## the gas-phase dissociative electron attachment e⁻ + IrO2Br → IrOBr + O⁻
PBE0-D3(BJ)//ωB97X-D3(BJ) results
remark: not checked against measurements
thermodynamic threshold energy at 0 K: 3.53 eV